Calculated properties

Crystal & Symmetry & Method & Bulk modulus [GPa] \\
\hline
Cl2 Na2 S1 Sn1 & Imm2 & r²SCAN+rVV10 & 32 \\
Sc3In2Te6 & C2/m & r²SCAN+rVV10 & 36 \\
AgHg2GaTe4 & Pmn21 & r²SCAN+rVV10 & 45 \\
O29 Sc6 Si10 & P1̄ & r2SCAN & 119 \\
P2 Sc3 Te1 & P3̄m1 & r²SCAN+rVV10 & 92 \\
Li2BeGeS4 & I-42m & r2SCAN & 55 \\
Be11 Co2 & I4̄3m & r2SCAN & 140 \\
TiVTc2 & Fm-3m & r2SCAN & 243 \\
Li2NiSi & P42/mmc & r2SCAN & 91 \\
H1 Hf3 N4 & P4mm & r2SCAN & 240 \\
CsMo2O6 & R3m & r²SCAN+rVV10 & 98 \\
Ag1 O2 & P3̄m1 & r²SCAN+rVV10 & 89 \\
Tm5S7 & C2/m & r2SCAN & 89 \\
Cr1 Mn1 Nb1 O6 & P4₂nm & r²SCAN+U & 231 \\
Cr2 Nb1 O14 Sb1 Y4 & C2/m & r²SCAN+U & 193 \\
oxovanadium(V) phosphate & P4/n & r²SCAN+U & 45 \\